Computed values

NiSeS in P2_13, palladium on the nickel site (Pd(Ni)), 1 in 8 by DFT-HSE06 => density of states within about 0.4 eV of the Fermi level 0.520 states/eV per atom
intermetallic V3Cr4 in R3m, tantalum on the vanadium site (Ta(V)) (site 1 of 3), 1 in 12 by r2SCAN-L => density of states within about 0.4 eV of the Fermi level 0.870 states/eV per atom
Y2Pt3CuGe4 (yttrium platinum copper germanide) in C222, nickel on the platinum site (Ni(Pt)) (4-fold site), 1 in 9 by DFT-r2SCAN => density of states within about 0.4 eV of the Fermi level 0.405 states/eV per atom
WRuB4 (tungsten ruthenium boride) in P-6m2, molybdenum on the tungsten site (Mo(W)), 1 in 4 by mBEEF => density of states within about 0.4 eV of the Fermi level 0.297 states/eV per atom
intermetallic Pt2Sn3 in P6_3/mmc, rhodium on the platinum site (Rh(Pt)), 8.33% Rh by r2SCAN+SOC (remark: doubtful) => density of states within about 0.4 eV of the Fermi level 0.285 states/eV per atom
ZnV2O4 in I41/amd, Ta substituting for V, 1 in 8 by DFT-HSE06 (remark: not the ground state) => density of states within about 0.4 eV of the Fermi level 0.075 states/eV per atom, spin polarisation near the Fermi level 99.74 %, net spin moment of the cell 16 μB, largest spin moment on one atom 2.260 μB
La2TiIr4Ge3 (lanthanum titanium iridium germanide) in P-4m2, neutral interstitial hydrogen atom (H(i)), 30-atom cell by DFT-r2SCAN => density of states within about 0.4 eV of the Fermi level 0.620 states/eV per atom
diniobium carbide in P-3m1, cadmium on the niobium site (Cd(Nb)), 1 in 18 by DFT-r2SCAN => density of states within about 0.4 eV of the Fermi level 0.393 states/eV per atom